- FeNiRhCu (F-43m, #216): DFT (r2SCAN) wavelength (dip in reflectance) 740 nm, reflectance (dip in reflectance) 59 %
- Ca2InSbP (P21/m, #11): r²SCAN+rVV10 wavelength (dip in reflectance) 460 nm, reflectance (dip in reflectance) 36 %
- HfRhPt2 (P4/mmm): DFT (r2SCAN) wavelength (dip in reflectance) 550 nm, reflectance (dip in reflectance) 48 %
- V3Mn2Al3 (Immm, #71): DFT (r2SCAN) wavelength (dip in reflectance) 420 nm, reflectance (dip in reflectance) 49 %
- Ti2MoGe (P4/mmm, #123): DFT (r2SCAN) wavelength (dip in reflectance) 410 nm, reflectance (dip in reflectance) 52 %
- CuZnGa3 (C2/m): DFT (r2SCAN) wavelength (dip in reflectance) 580 nm, reflectance (dip in reflectance) 77 %
- ScRhCuGa (F-43m, #216): DFT (r2SCAN) wavelength (dip in reflectance) 480 nm, reflectance (dip in reflectance) 36 %
- Ti2Ni9Pt (P4/mmm, #123): DFT (r2SCAN) wavelength (dip in reflectance) 620 nm, reflectance (dip in reflectance) 61 %
- Sr2ScZrAs4 (P2/m, #10): r²SCAN+rVV10 wavelength (dip in reflectance) 410 nm, reflectance (dip in reflectance) 24 %
- CaCuBi2 (P4/nmm): r²SCAN+rVV10 wavelength (dip in reflectance) 520 nm, reflectance (dip in reflectance) 28 %
- HfZr8 (P6/mmm, #191): DFT (r2SCAN) wavelength (dip in reflectance) 630 nm, reflectance (dip in reflectance) 55 %
- Ba2Ni2Cu (Immm, #71): DFT (r2SCAN) wavelength (dip in reflectance) 430 nm, reflectance (dip in reflectance) 48 %
- Hf4C2AsTe (P-6m2): DFT (r2SCAN) wavelength (dip in reflectance) 430 nm, reflectance (dip in reflectance) 33 %
- YPd2In2 (P4/nmm, #129): DFT (r2SCAN) wavelength (dip in reflectance) 460 nm, reflectance (dip in reflectance) 41 %
- Th2Ru6C5 (P4/mbm, #127): DFT (r2SCAN) wavelength (dip in reflectance) 400 nm, reflectance (dip in reflectance) 47 %
- TaRh4Zn3 (P4/mmm, #123): DFT (r2SCAN) wavelength (dip in reflectance) 740 nm, reflectance (dip in reflectance) 50 %
- Ba2Cu3AuSb4 (P-4m2, #115): DFT (r2SCAN) wavelength (dip in reflectance) 730 nm, reflectance (dip in reflectance) 34 %
- Sc3CSb (Cmmm): DFT (r2SCAN) wavelength (dip in reflectance) 520 nm, reflectance (dip in reflectance) 36 %
- SrMgGa2Al (I-4m2, #119): DFT (r2SCAN) wavelength (dip in reflectance) 460 nm, reflectance (dip in reflectance) 51 %
- Y4RhSe2S (P2/m): DFT (r2SCAN) wavelength (dip in reflectance) 680 nm, reflectance (dip in reflectance) 21 %
- Ti4Ga3 (P63/m, #176): DFT (r2SCAN) wavelength (dip in reflectance) 620 nm, reflectance (dip in reflectance) 51 %
- Y2IrGe (P21/m, #11): DFT (r2SCAN) wavelength (dip in reflectance) 410 nm, reflectance (dip in reflectance) 40 %
- Ir2Al5 (P63/mmc, #194): DFT (r2SCAN) wavelength (dip in reflectance) 740 nm, reflectance (dip in reflectance) 39 %
- Ti2PdC (R3m, #160): DFT (r2SCAN) wavelength (dip in reflectance) 460 nm, reflectance (dip in reflectance) 41 %